Compound; Symmetry; Theory; Calculated smallest direct gap [eV]
CaPbTe2; R-3m; HISS; 2.244
Cd4Zn2SeTe5; P3m1, #156; HSE06; 1.376
LiZn2GaO4; I-42m; GW (G0W0 from HSE06); 4.395
AlB2N2P; I-4m2, #119; sX-LDA; 1.938